Computed values

We ran r2SCAN+rVV10 on Ir2GaAl (space group Fm-3m) and found that its magnetization M is 0.00 μB per atom. We ran Boltzmann equation in PET-MAD, on a structure that the potential relaxed and DFT didn't on Al4Sb4TeZn (space group R3m) (temperature: 300) and found that its coherence fraction κ_C/κ_L at 300 K (MLIP, BTE) is 0.65 %, its proportion of heat-carrying phonon scattering due to 4-phonon interactions at 300 K (Peierls-Boltzmann equation, machine-learning force field) is 19.4 %, its mean free path above which phonons carry half of the heat at 300 K (Boltzmann transport, machine-learned potential) is 158.9 nm, its phonon thermal conductivity along a at 300 K from the BTE with MLIP force constants is 20.08 W m-1 K-1, its lattice contribution to the thermal conductivity along b at 300 K (Boltzmann transport, ML interatomic potential) is 20.08 W m-1 K-1 and its κ_L,c(300 K) from MLIP + phonon BTE is 15.81 W m-1 K-1. When Ag3AuGa2In2Te8 (space group P-4) is calculated with r2SCAN+rVV10, the G is 16 GPa and the elastic modulus (E) is 43 GPa. We ran r2SCAN meta-GGA on the (11-21) surface plane of magnesium nickel rhodium phosphide MgNi3Rh3P4 (space group P-6m2) (without spin polarization) and found that its specific surface energy is 1.41 J m⁻².